DFT results

When Au2SbTe (Cm) is calculated with DFT (PBEsol), the V/N is 23.2 Å³/atom.

When LaNi2PN (Cmcm) is calculated with hybrid DFT (HSE06), the electronic density of states near the Fermi level (within about 0.2 eV) is 0.388 states/eV per atom.

We ran HISS+SOC on tetragonal ordered Mg0.5Hg0.5SnAs2 (I-4, #82) and found that its calculated band-gap energy is 0.69 eV.

We ran SevenNet-0 (machine-learned potential) on monoclinic ordered Mg0.25Hg0.25Zn0.5Te0.5Se0.5 (C2, #5) and found that its E_form is -0.60 eV per atom.

We ran DFT (r2SCAN) on monoclinic AcLa2Na3Te6 (C2/m, #12) and found that its E_form is -1.67 eV per atom.

When trigonal VMoS2Se2 (P3m1, #156) (at a pressure of 1 GPa) is calculated with HSE06+D3(BJ), the V/N is 17.3 Å³/atom.

We ran LAK on orthorhombic GaBa2Si (Amm2, #38) and found that its electronic density of states near the Fermi level (within about 0.2 eV) is 0.648 states/eV per atom and its average electron speed at the Fermi level is 2.530 10⁵ m/s.

When orthorhombic Ta3TiSi2 (Fmm2, #42) (biaxial ε_∥ = +1.5%, (001) plane) is calculated with hybrid DFT (HSE06), the V/N is 16.1 Å³/atom.